- ThRu2B2 [Fddd], (111) surface: DFT (r2SCAN) (remark: on (111), with the saddle 0.86 eV below the gas) energy barrier for dissociating gaseous H2O on the surface (r²SCAN) 0.00 eV
- diopside (CaMgSi2O6), neutral missing Si atom (VSi), in the silicon-rich limit: DFT (r2SCAN) formation energy 12.03 eV